Simulation summary

Zr2ZnCaN4 [#63] / DFT-r2SCAN / calculated smallest valence-to-conduction band separation at the same k-point: 1.05 eV